## α-V2Zn2O7, excess electron self-trapped as a small polaron
DFT (r2SCAN) results
trapping energy: 0.33 eV
level below conduction band: 0.88 eV
distortion energy: 0.55 eV

## rhombohedral Sr6CaHfB6O18 (R-3), excess electron self-trapped as a small polaron
DFT (r2SCAN) results
trapping energy: 1.00 eV
level below conduction band: 2.38 eV
distortion energy: 1.38 eV

## triclinic BiY3O7 (P-1), self-trapped hole (STH)
DFT (r2SCAN) results
trapping energy: 0.78 eV
level above valence band: 1.93 eV
distortion energy: 1.15 eV

## monoclinic Pb2SO4F2 (C2/c), self-trapped hole (STH)
DFT (r2SCAN) results
trapping energy: 0.35 eV
level above valence band: 1.85 eV
distortion energy: 1.50 eV

## orthorhombic C2H6O2 (P212121), excess electron self-trapped as a small polaron
r2SCAN+rVV10 results
remark: no self-trapped carrier was found
trapping energy: 0.00 eV

## α-LaB3O6, self-trapped hole (STH)
DFT (r2SCAN) results
trapping energy: 0.64 eV
level above valence band: 1.94 eV
distortion energy: 1.30 eV
hopping barrier: 0.28 eV

## orthorhombic ZnCdO2 (Pna21), excess electron self-trapped as a small polaron
DFT (r2SCAN) results
remark: no self-trapped carrier was found
trapping energy: 0.00 eV

## orthorhombic Ti2PtBa4O10 (Cmce), excess electron self-trapped as a small polaron
DFT (r2SCAN) results
trapping energy: 0.23 eV
level below conduction band: 0.75 eV
distortion energy: 0.52 eV

## trigonal MgCa2O3 (P-3m1), excess electron self-trapped as a small polaron
DFT (r2SCAN) results
remark: no self-trapped carrier was found
trapping energy: 0.00 eV

## tetragonal TiSr2O3F2 (P4/nmm), self-trapped hole (STH)
DFT (r2SCAN) results
trapping energy: 0.42 eV

## trigonal In2Sc4O9 (P-3c1), excess electron self-trapped as a small polaron
DFT (r2SCAN) results
trapping energy: 0.29 eV
level below conduction band: 1.60 eV
distortion energy: 1.31 eV
hopping barrier: 0.29 eV

## andalusite (Al2SiO5), excess electron self-trapped as a small polaron
DFT (r2SCAN) results
remark: no self-trapped carrier was found
trapping energy: 0.00 eV

## orthorhombic Hf2MgO5 (Cmcm), excess electron self-trapped as a small polaron
DFT (r2SCAN) results
trapping energy: 0.32 eV
level below conduction band: 1.22 eV
distortion energy: 0.90 eV

## monoclinic In3BiS4 (Cc), excess electron self-trapped as a small polaron
r2SCAN+rVV10 results
remark: no self-trapped carrier was found
trapping energy: 0.00 eV

## AgBi2Se3Cl (P21/m), self-trapped electron
r2SCAN+rVV10 results
remark: no self-trapped carrier was found
trapping energy: 0.00 eV

## tetragonal PbO, self-trapped hole (STH)
r2SCAN+rVV10 results
remark: no self-trapped carrier was found
trapping energy: 0.00 eV